First-principles data

Crystal, Case, Method, Remark, Result
low-density amorphous InGaZnO4 (5.53 g/cm³), "Zn atom (neighbours O at 1.85, 1.96, 1.99 and 2.04 Å; nearest metal In at 3.08 Å; 3.91 Å from the defect) at interstitial H (charge 0; as H on metal; nearest metals Zn at 1.7 Å, Zn at 1.7 Å, Ga at 3.0 Å, Zn at 3.3 Å and In at 3.4 Å)", r2SCAN, a learned potential made the glass; the structure isn't a minimum in HSE06; the isotropic part lacks core polarization; this form is never the stable one in HSE06, ⁶⁷Zn Fermi contact coupling constant 11.7 MHz; ⁶⁷Zn hyperfine principal value (smallest in magnitude) 8.8 MHz; ⁶⁷Zn hyperfine coupling A_yy (intermediate-magnitude principal value) 10.4 MHz; largest-magnitude principal component of the zinc-67 hyperfine interaction 15.8 MHz
non-crystalline In–Ga–Zn oxide with [In]:[Ga]:[Zn] = 1:3:6, "Zn atom (neighbours O at 1.94, 1.96 and 2.05 Å; nearest metal Zn at 2.81 Å; 1.9 Å from the defect) with the most spin in its sphere at an O vacancy holding one H (charge 0; as H on metal; the missing O was bonded to 1 In, 1 Ga and 2 Zn; nearest metals Zn at 1.7 Å, Zn at 1.9 Å, Ga at 2.2 Å, In at 2.3 Å and Zn at 2.8 Å)", LAK on r2SCAN geometries, not checked against measurements; a learned potential made the glass; it may ionize in a larger cell; the isotropic part lacks core polarization; this form is never the stable one in HSE06, ⁶⁷Zn Fermi contact coupling constant 374 MHz; ⁶⁷Zn hyperfine principal value (smallest in magnitude) 364 MHz; ⁶⁷Zn hyperfine coupling A_yy (intermediate-magnitude principal value) 365 MHz; largest-magnitude principal component of the zinc-67 hyperfine interaction 394 MHz
In-Zn-O in the amorphous phase (In:Zn at. ratio 1:5), "Zn atom (neighbours O at 1.90, 2.04 and 2.20 Å; nearest metal Zn at 2.71 Å; 1.8 Å from the defect) with the most spin in its sphere at an O vacancy (charge +1; the missing O was bonded to 4 Zn; nearest metals Zn at 1.8 Å, Zn at 2.1 Å, Zn at 2.3 Å, Zn at 2.6 Å and Zn at 3.6 Å)", HSE06 on r2SCAN geometries, not checked against measurements; a learned potential made the glass; it may ionize in a larger cell; the isotropic part lacks core polarization; this form is never the stable one in HSE06, ⁶⁷Zn Fermi contact coupling constant 280 MHz; ⁶⁷Zn hyperfine principal value (smallest in magnitude) 272 MHz; ⁶⁷Zn hyperfine coupling A_yy (intermediate-magnitude principal value) 273 MHz; largest-magnitude principal component of the zinc-67 hyperfine interaction 296 MHz
Ga-Zn-O in the amorphous phase (Ga:Zn at. ratio 1:5), "Zn atom (neighbours O at 1.87, 1.95, 1.96 and 2.01 Å; nearest metal Zn at 2.88 Å; 2.41 Å from the defect) at an O vacancy (charge +1; the missing O was bonded to 4 Zn; nearest metals Zn at 1.8 Å, Zn at 1.9 Å, Zn at 2.4 Å, Zn at 3.0 Å and Zn at 3.1 Å)", LAK on r2SCAN geometries, not checked against measurements; a learned potential made the glass; the isotropic part lacks core polarization; this form is never the stable one in HSE06, ⁶⁷Zn Fermi contact coupling constant -8.5 MHz; ⁶⁷Zn hyperfine principal value (smallest in magnitude) -7.6 MHz; ⁶⁷Zn hyperfine coupling A_yy (intermediate-magnitude principal value) -8.3 MHz; largest-magnitude principal component of the zinc-67 hyperfine interaction -9.5 MHz
non-crystalline In–Ga–Zn oxide with [In]:[Ga]:[Zn] = 1:2:1, "Zn atom (neighbours O at 1.99, 2.02, 2.07, 2.10 and 2.21 Å; nearest metal Ga at 2.88 Å; 4.77 Å from the defect) at an O vacancy (charge +1; the missing O was bonded to 1 In, 1 Ga and 1 Zn; nearest metals Ga at 1.9 Å, Zn at 2.0 Å, In at 2.9 Å, Ga at 3.1 Å and Ga at 3.2 Å)", LAK on r2SCAN geometries, not checked against measurements; a learned potential made the glass; the isotropic part lacks core polarization; this form is never the stable one in HSE06, ⁶⁷Zn Fermi contact coupling constant 6.3 MHz; ⁶⁷Zn hyperfine principal value (smallest in magnitude) 5.5 MHz; ⁶⁷Zn hyperfine coupling A_yy (intermediate-magnitude principal value) 5.7 MHz; largest-magnitude principal component of the zinc-67 hyperfine interaction 7.7 MHz
In-Zn-O in the amorphous phase (In:Zn at. ratio 1:3), "Zn atom (neighbours O at 1.92, 1.93 and 2.03 Å; H at 1.61 Å; nearest metal Zn at 2.64 Å; 1.61 Å from the defect) at an O vacancy holding two H (charge +1; as two H on metals; the missing O was bonded to 2 In and 2 Zn; nearest metals Zn at 1.8 Å, Zn at 2.4 Å, In at 2.5 Å, In at 2.6 Å and Zn at 2.7 Å)", HSE06 on r2SCAN geometries, a learned potential made the glass; the structure isn't a minimum in HSE06; the isotropic part lacks core polarization; this form is never the stable one in HSE06, ⁶⁷Zn Fermi contact coupling constant 25.0 MHz; ⁶⁷Zn hyperfine principal value (smallest in magnitude) 21.2 MHz; ⁶⁷Zn hyperfine coupling A_yy (intermediate-magnitude principal value) 22.7 MHz; largest-magnitude principal component of the zinc-67 hyperfine interaction 31.2 MHz
non-crystalline In–Ga–Zn oxide with [In]:[Ga]:[Zn] = 1:1:4, "Zn atom (neighbours O at 1.86, 1.90 and 2.01 Å; nearest metal Zn at 2.76 Å; 1.89 Å from the defect) at an O vacancy (charge +1; the missing O was bonded to 1 In and 3 Zn; nearest metals Zn at 1.7 Å, Zn at 1.7 Å, Zn at 1.9 Å, In at 2.4 Å and Ga at 3.6 Å)", r2SCAN, not checked against measurements; a learned potential made the glass; the isotropic part lacks core polarization; this form is never the stable one in HSE06, ⁶⁷Zn Fermi contact coupling constant 26.1 MHz; ⁶⁷Zn hyperfine principal value (smallest in magnitude) 15.1 MHz; ⁶⁷Zn hyperfine coupling A_yy (intermediate-magnitude principal value) 26.7 MHz; largest-magnitude principal component of the zinc-67 hyperfine interaction 36.5 MHz
Ga-Zn-O in the amorphous phase (Ga:Zn at. ratio 2:1), "Zn atom (neighbours O at 1.91, 1.95, 2.05 and 2.09 Å; nearest metal Ga at 2.85 Å; 5.24 Å from the defect) at an O vacancy holding one H (charge 0; as H on metal; the missing O was bonded to 2 Ga and 1 Zn; nearest metals Ga at 1.7 Å, Ga at 2.1 Å, Zn at 2.2 Å, Ga at 3.1 Å and Ga at 3.3 Å)", HSE06 on r2SCAN geometries, not checked against measurements; a learned potential made the glass; it may ionize in a larger cell; the isotropic part lacks core polarization; this form is never the stable one in HSE06, ⁶⁷Zn Fermi contact coupling constant 15.8 MHz; ⁶⁷Zn hyperfine principal value (smallest in magnitude) 14.9 MHz; ⁶⁷Zn hyperfine coupling A_yy (intermediate-magnitude principal value) 15.1 MHz; largest-magnitude principal component of the zinc-67 hyperfine interaction 17.3 MHz
non-crystalline In–Ga–Zn oxide with [In]:[Ga]:[Zn] = 5:1:3, "Zn atom (neighbours O at 1.94, 2.00, 2.02 and 2.21 Å; H at 1.69 Å; nearest metal In at 2.91 Å; 1.69 Å from the defect) at interstitial H (charge 0; as H on metal; nearest metals Zn at 1.7 Å, In at 2.2 Å, Zn at 2.6 Å, Ga at 3.0 Å and Ga at 3.2 Å)", r2SCAN, a learned potential made the glass; the structure isn't a minimum in HSE06; the isotropic part lacks core polarization; this form is never the stable one in HSE06, ⁶⁷Zn Fermi contact coupling constant -48.7 MHz; ⁶⁷Zn hyperfine principal value (smallest in magnitude) -27.3 MHz; ⁶⁷Zn hyperfine coupling A_yy (intermediate-magnitude principal value) -52.6 MHz; largest-magnitude principal component of the zinc-67 hyperfine interaction -66.1 MHz
In-Zn-O in the amorphous phase (In:Zn at. ratio 1:2), "Zn atom (neighbours O at 1.98, 1.99, 2.03, 2.07 and 2.20 Å; nearest metal Zn at 2.78 Å; 4.38 Å from the defect) at interstitial H (charge 0; as H on metal; nearest metals Zn at 1.7 Å, Zn at 1.8 Å, Zn at 2.5 Å, Zn at 3.1 Å and In at 3.3 Å)", HSE06 on r2SCAN geometries, a learned potential made the glass; the structure isn't a minimum in HSE06; the isotropic part lacks core polarization; this form is never the stable one in HSE06, ⁶⁷Zn Fermi contact coupling constant -15.8 MHz; ⁶⁷Zn hyperfine principal value (smallest in magnitude) -10.1 MHz; ⁶⁷Zn hyperfine coupling A_yy (intermediate-magnitude principal value) -17.5 MHz; largest-magnitude principal component of the zinc-67 hyperfine interaction -19.8 MHz
non-crystalline In–Ga–Zn oxide with [In]:[Ga]:[Zn] = 5:1:6, "Zn atom (neighbours O at 1.88, 1.89 and 1.89 Å; nearest metal In at 3.08 Å; 2.48 Å from the defect) at an O vacancy (charge +1; the missing O was bonded to 1 In and 3 Zn; nearest metals In at 2.0 Å, Zn at 2.4 Å, Zn at 2.5 Å, Zn at 2.7 Å and Zn at 3.7 Å)", HSE06 on r2SCAN geometries, not checked against measurements; a learned potential made the glass; the isotropic part lacks core polarization; this form is never the stable one in HSE06, ⁶⁷Zn Fermi contact coupling constant -6.8 MHz; ⁶⁷Zn hyperfine principal value (smallest in magnitude) -3.9 MHz; ⁶⁷Zn hyperfine coupling A_yy (intermediate-magnitude principal value) -7.5 MHz; largest-magnitude principal component of the zinc-67 hyperfine interaction -8.9 MHz
Ga-Zn-O in the amorphous phase (Ga:Zn at. ratio 1:1), "Zn atom (neighbours O at 1.91, 1.94, 1.98 and 2.00 Å; nearest metal Zn at 2.92 Å; 4.99 Å from the defect) at an O vacancy (charge +1; the missing O was bonded to 2 Ga and 1 Zn; nearest metals Ga at 1.8 Å, Zn at 2.2 Å, Ga at 2.9 Å, Zn at 2.9 Å and Ga at 3.2 Å)", r2SCAN, not checked against measurements; a learned potential made the glass; the isotropic part lacks core polarization; this form is never the stable one in HSE06, ⁶⁷Zn Fermi contact coupling constant 13.3 MHz; ⁶⁷Zn hyperfine principal value (smallest in magnitude) 11.9 MHz; ⁶⁷Zn hyperfine coupling A_yy (intermediate-magnitude principal value) 12.4 MHz; largest-magnitude principal component of the zinc-67 hyperfine interaction 15.4 MHz
In-Zn-O in the amorphous phase (In:Zn at. ratio 1:1), "Zn atom (neighbours O at 1.87, 1.93 and 2.12 Å; nearest metal In at 2.90 Å; 2.32 Å from the defect) at an O vacancy holding one H (charge 0; as H on metal; the missing O was bonded to 2 In and 2 Zn; nearest metals In at 2.0 Å, Zn at 2.1 Å, In at 2.2 Å, Zn at 2.3 Å and Zn at 3.0 Å)", HSE06 on r2SCAN geometries, not checked against measurements; a learned potential made the glass; it may ionize in a larger cell; the isotropic part lacks core polarization; this form is never the stable one in HSE06, ⁶⁷Zn Fermi contact coupling constant 117 MHz; ⁶⁷Zn hyperfine principal value (smallest in magnitude) 107 MHz; ⁶⁷Zn hyperfine coupling A_yy (intermediate-magnitude principal value) 112 MHz; largest-magnitude principal component of the zinc-67 hyperfine interaction 133 MHz
non-crystalline In–Ga–Zn oxide with [In]:[Ga]:[Zn] = 2:1:2, "Zn atom (neighbours O at 1.90, 1.90 and 1.90 Å; H at 1.82 Å; nearest metal Zn at 3.02 Å; 1.82 Å from the defect) at interstitial H (charge 0; as H on metal; nearest metals Zn at 1.7 Å, Zn at 1.8 Å, In at 2.9 Å, In at 3.3 Å and In at 3.5 Å)", LAK on r2SCAN geometries, a learned potential made the glass; the structure isn't a minimum in HSE06; the isotropic part lacks core polarization; this form is never the stable one in HSE06, ⁶⁷Zn Fermi contact coupling constant -21.8 MHz; ⁶⁷Zn hyperfine principal value (smallest in magnitude) -6.8 MHz; ⁶⁷Zn hyperfine coupling A_yy (intermediate-magnitude principal value) -27.4 MHz; largest-magnitude principal component of the zinc-67 hyperfine interaction -31.1 MHz
amorphous Ga-Zn oxide (Ga:Zn = 1:2), "Zn atom (neighbours O at 2.01, 2.01 and 2.13 Å; nearest metal Ga at 2.68 Å; 3.33 Å from the defect) at an O vacancy holding one H (charge 0; as H on metal; the missing O was bonded to 2 Ga and 2 Zn; nearest metals Ga at 1.8 Å, Zn at 2.6 Å, Zn at 2.8 Å, Zn at 3.3 Å and Ga at 3.4 Å)", HSE06 on r2SCAN geometries, not checked against measurements; a learned potential made the glass; the isotropic part lacks core polarization; this form is never the stable one in HSE06, ⁶⁷Zn Fermi contact coupling constant 264 MHz; ⁶⁷Zn hyperfine principal value (smallest in magnitude) 252 MHz; ⁶⁷Zn hyperfine coupling A_yy (intermediate-magnitude principal value) 255 MHz; largest-magnitude principal component of the zinc-67 hyperfine interaction 284 MHz
non-crystalline In–Ga–Zn oxide with [In]:[Ga]:[Zn] = 2:1:3, metal with the most spin at interstitial H (charge 0; with a neutral H atom or a hole on O), LAK on r2SCAN geometries, a learned potential made the glass; the isotropic part lacks core polarization; such forms are almost never the stable ones; most sites ionize in HSE06, isotropic ⁶⁷Zn hyperfine coupling (mean over 4 sites where that is Zn) -19.0 MHz; isotropic ⁶⁷Zn hyperfine coupling (lowest of 4 sites where that is Zn) -59.0 MHz; isotropic ⁶⁷Zn hyperfine coupling (highest of 4 sites where that is Zn) 28.0 MHz; scatter (1σ) of the isotropic ⁶⁷Zn hyperfine coupling (over 4 sites where that is Zn) 36 MHz
non-crystalline In–Ga–Zn oxide with [In]:[Ga]:[Zn] = 2:2:1, "Zn atom (neighbours O at 1.98, 2.00, 2.01 and 2.19 Å; H at 1.66 Å; nearest metal Ga at 3.02 Å; 1.66 Å from the defect) at interstitial H (charge 0; as H on metal; nearest metals Zn at 1.7 Å, Ga at 1.9 Å, In at 2.9 Å, Ga at 3.1 Å and In at 3.1 Å)", r2SCAN, a learned potential made the glass; the structure isn't a minimum in HSE06; the isotropic part lacks core polarization; this form is never the stable one in HSE06, ⁶⁷Zn Fermi contact coupling constant -23.8 MHz; ⁶⁷Zn hyperfine principal value (smallest in magnitude) -0.1 MHz; ⁶⁷Zn hyperfine coupling A_yy (intermediate-magnitude principal value) -34.2 MHz; largest-magnitude principal component of the zinc-67 hyperfine interaction -37.0 MHz
In-Zn-O in the amorphous phase (In:Zn at. ratio 2:1), "Zn atom (neighbours O at 1.86, 1.99, 2.00 and 2.03 Å; H at 1.80 Å; nearest metal Zn at 3.00 Å; 1.8 Å from the defect) at an O vacancy holding two H (charge +1; as two H on metals; the missing O was bonded to 3 In and 1 Zn; nearest metals In at 2.2 Å, In at 2.2 Å, In at 2.5 Å, Zn at 2.6 Å and In at 3.3 Å)", LAK on r2SCAN geometries, a learned potential made the glass; the structure isn't a minimum in HSE06; the isotropic part lacks core polarization; this form is never the stable one in HSE06, ⁶⁷Zn Fermi contact coupling constant -63.1 MHz; ⁶⁷Zn hyperfine principal value (smallest in magnitude) -50.5 MHz; ⁶⁷Zn hyperfine coupling A_yy (intermediate-magnitude principal value) -53.0 MHz; largest-magnitude principal component of the zinc-67 hyperfine interaction -85.7 MHz
amorphous In-Ga-Zn oxide (In:Ga:Zn = 2:1:1), "Zn atom (neighbours O at 1.93, 1.96, 2.02 and 2.19 Å; nearest metal In at 2.96 Å; 2.16 Å from the defect) at an O vacancy (charge +1; the missing O was bonded to 3 In and 1 Zn; nearest metals In at 2.1 Å, Zn at 2.2 Å, In at 2.2 Å, In at 2.6 Å and Ga at 3.3 Å)", r2SCAN, not checked against measurements; a learned potential made the glass; it may ionize in a larger cell; the isotropic part lacks core polarization; this form is never the stable one in HSE06, ⁶⁷Zn Fermi contact coupling constant 39.7 MHz; ⁶⁷Zn hyperfine principal value (smallest in magnitude) 38.1 MHz; ⁶⁷Zn hyperfine coupling A_yy (intermediate-magnitude principal value) 38.5 MHz; largest-magnitude principal component of the zinc-67 hyperfine interaction 42.6 MHz
non-crystalline In–Ga–Zn oxide with [In]:[Ga]:[Zn] = 1:3:2, "Zn atom (neighbours O at 1.95, 1.97, 2.05 and 2.43 Å; nearest metal Ga at 2.70 Å; 1.87 Å from the defect) at an O vacancy holding one H (charge 0; as H on metal; the missing O was bonded to 2 Ga and 1 Zn; nearest metals Ga at 1.7 Å, Zn at 1.9 Å, Ga at 1.9 Å, Ga at 2.9 Å and Zn at 3.5 Å)", HSE06 on r2SCAN geometries, not checked against measurements; a learned potential made the glass; the isotropic part lacks core polarization; this form is never the stable one in HSE06, ⁶⁷Zn Fermi contact coupling constant 167 MHz; ⁶⁷Zn hyperfine principal value (smallest in magnitude) 156 MHz; ⁶⁷Zn hyperfine coupling A_yy (intermediate-magnitude principal value) 157 MHz; largest-magnitude principal component of the zinc-67 hyperfine interaction 188 MHz
non-crystalline In–Ga–Zn oxide with [In]:[Ga]:[Zn] = 1:1:2, "Zn atom (neighbours O at 1.88, 1.88, 2.00 and 2.30 Å; H at 1.72 Å; nearest metal In at 3.16 Å; 1.72 Å from the defect) at interstitial H (charge 0; as H on metal; nearest metals Zn at 1.7 Å, In at 1.8 Å, Zn at 2.7 Å, Ga at 3.3 Å and In at 3.4 Å)", LAK on r2SCAN geometries, a learned potential made the glass; the structure isn't a minimum in HSE06; the isotropic part lacks core polarization; this form is never the stable one in HSE06, ⁶⁷Zn Fermi contact coupling constant -32.8 MHz; ⁶⁷Zn hyperfine principal value (smallest in magnitude) -14.2 MHz; ⁶⁷Zn hyperfine coupling A_yy (intermediate-magnitude principal value) -36.7 MHz; largest-magnitude principal component of the zinc-67 hyperfine interaction -47.4 MHz